1. rhombohedral AlB4Sb5 in R3m: PBE density of states within about 0.2 eV of the Fermi level 0.126 states/eV per atom
2. trigonal HfZrTiN3 in P3m1, ε_[0001] = -2%, uniaxial: PBEsol density of states within about 0.2 eV of the Fermi level 0.336 states/eV per atom, energy relative to the unstrained cell 4.675 meV/atom, uniaxial stress, positive in tension -6.922 GPa
3. hexagonal FeNbS4 in P-6m2, under biaxial strain of +3% in the (0001) plane: vdW-DF2 density of states within about 0.2 eV of the Fermi level 0.764 states/eV per atom, spin polarisation near the Fermi level -25.11 %, largest spin moment on one atom 1.757 μB
4. monoclinic Ta5NbN3 in Cm: RPBE density of states within about 0.2 eV of the Fermi level 0.361 states/eV per atom
5. monoclinic In4Sn in C2/m, under biaxial strain of +1.5% in the (001) plane: PBE density of states within about 0.2 eV of the Fermi level 0.478 states/eV per atom, mean in-plane stress, positive in tension 1.025 GPa
6. hexagonal HfVN2 in P-6m2: LDA+SOC density of states within about 0.2 eV of the Fermi level 0.460 states/eV per atom, mean Fermi velocity 3.157 10⁵ m/s
7. WMo2GeSi5 in Cm, -3.6% uniaxial strain along [010], other dimensions held: WC density of states within about 0.2 eV of the Fermi level 0.096 states/eV per atom
8. hexagonal SnReTe4 in P-6m2: optB88-vdW density of states within about 0.2 eV of the Fermi level 0.759 states/eV per atom
9. hexagonal close-packed Ru: r2SCAN density of states within about 0.2 eV of the Fermi level 0.777 states/eV per atom
10. NaIn in Pmmn, on the lattice of NaCd: PBEsol density of states within about 0.2 eV of the Fermi level 0.346 states/eV per atom
11. hexagonal ZrTaNb2N4 in P-6m2: r2SCAN density of states within about 0.2 eV of the Fermi level 0.226 states/eV per atom
12. tetragonal CaCoNiAs2 in I-4m2, under biaxial strain of +2% in the (110) plane: LDA density of states within about 0.2 eV of the Fermi level 0.869 states/eV per atom, spin polarisation near the Fermi level -17.53 %, largest spin moment on one atom 0.384 μB
13. monoclinic HfNbSe4 in P2/m, under 4 GPa pressure: r2SCAN+rVV10 density of states within about 0.2 eV of the Fermi level 0.384 states/eV per atom
14. NbSe2, two-dimensional structure: LDA density of states within about 0.2 eV of the Fermi level 0.867 states/eV per atom, mean in-plane Young's modulus of the sheet 82.50 N/m
15. rhombohedral PtCu in R-3m: AM05 density of states within about 0.2 eV of the Fermi level 0.576 states/eV per atom, mean Fermi velocity 5.889 10⁵ m/s
16. ReSTe, two-dimensional structure: PBE density of states within about 0.2 eV of the Fermi level 0.856 states/eV per atom, mean in-plane Young's modulus of the sheet 80.70 N/m
17. Ge3SiC2 in P3m1, at 1 GPa: r2SCAN+SOC density of states within about 0.2 eV of the Fermi level 0.271 states/eV per atom
18. tetragonal Sr2CoMnO5 in P4/mmm: BLYP density of states within about 0.2 eV of the Fermi level 0.657 states/eV per atom, spin polarisation near the Fermi level -73.09 %, largest spin moment on one atom 2.898 μB
19. orthorhombic Ga4N3As in Pmm2, +1.5% [010]/[100] shear strain: PBE density of states within about 0.2 eV of the Fermi level 0.087 states/eV per atom, energy relative to the unstrained cell 0.504 meV/atom, shear stress 0.757 GPa
20. cubic Pd3In in Pm-3m: PBEsol density of states within about 0.2 eV of the Fermi level 0.796 states/eV per atom, mean Fermi velocity 3.564 10⁵ m/s, shear modulus (Hill average) 48.60 GPa, Young's modulus (Hill average) 133.3 GPa, energy relative to the I4/mmm (form 1) structure 27.60 meV/atom, Poisson's ratio (Hill average) 0.371
21. 1T-PtSe2 in P-3m1, +1% uniaxial strain along [0001]: r2SCAN density of states within about 0.2 eV of the Fermi level 0.192 states/eV per atom, mean Fermi velocity 4.510 10⁵ m/s
22. monoclinic ordered W0.4Mo0.6 in C2/m: LDA density of states within about 0.2 eV of the Fermi level 0.584 states/eV per atom
23. trigonal RuRh in P3m1: PBEsol density of states within about 0.2 eV of the Fermi level 1.063 states/eV per atom
24. tetragonal Ba2BiSbO6 in P4/mmm, +2.4% [001]/[110] shear strain: PBEsol density of states within about 0.2 eV of the Fermi level 0.149 states/eV per atom, energy relative to the unstrained cell 1.442 meV/atom, shear stress 1.214 GPa